1. ScAgBaTe3 (Cmcm), neutral Ag monovacancy, Ag-rich: r²SCAN formation energy 0.29 eV
2. α-bismuth tetratitanate, neutral O monovacancy, O-rich: r²SCAN formation energy 3.76 eV